Simulation summary

[rev-vdW-DF2] CH3-precovered (6.5 nm⁻²), Al-terminated RuAl(100) with adsorbed RuO4, surface cell area 1.07 nm² (remark: the surface itself rearranges; the layer rearranges into a higher form than its reference, and a lower one may exist): minimum bond length from adsorbed-species ruthenium to surface aluminum = 2.41 Å, shortest bond from adsorbate Ru to surface Ru = 2.57 Å, minimum bond length from adsorbed-species oxygen to surface aluminum = 1.82 Å, minimum bond length from adsorbed-species oxygen to surface ruthenium = 2.16 Å, length of the longest Ru-O bond within the adsorbed species = 2.15 Å